{"compound": "Pd2Ag2Bi", "space_group": "C2/m, No. 12", "method": "r2SCAN", "volume per atom [Å³/atom]": 18.1}